trigonal HfPtS₄ (#164), S_Pt× defect, 24 atoms/cell / HSE06+D3(BJ) / calculated energy gap between occupied and unoccupied states: 0.559 eV